methyl alcohol adsorbed on an uncovered molybdenum (110) surface, undissociated, 0.89 molecules/nm² by r2SCAN+rVV10 (remark: at best metastable, as a reacted form is lower in r2SCAN+rVV10) => shortest O-Mo bond length between adsorbate and surface 2.25 Å, largest C-O bond length change upon adsorption 0.024 Å, largest O-H bond length change upon adsorption 0.008 Å, largest C-H bond length change upon adsorption -0.005 Å